Calculated properties

According to PBEsol on HSE06 geometries, titanium incorporated on the aluminum sublattice in aluminum nitride (AlN) (charge 0, spin 1/2, about Cs symmetry, nucleus: Al with 4 N at 1.86 to 1.90 Å, 3.17 Å from the atom with the most spin, mean of 2 alike) (remark: the isotropic part lacks core polarization) has an isotropic component of the aluminum-27 hyperfine interaction of 17.1 MHz and a b(²⁷Al) = (A_∥ − A_iso)/2 of 1.14 MHz.

At the HSE06 level, the complex formed by nitrogen incorporated on the oxygen sublattice and calcium incorporated on the aluminum sublattice in alpha-aluminum oxide in R-3c (charge +1, spin 1/2, about C1 symmetry, nucleus: Al with 6 O at 1.80 to 2.03 Å, 3.47 Å from the atom with the most spin) (remark: this charge is never the stable one; the isotropic part lacks core polarization) shows an isotropic component of the aluminum-27 hyperfine interaction of -5.07 MHz and a b(²⁷Al) = (A_∥ − A_iso)/2 of 1.20 MHz.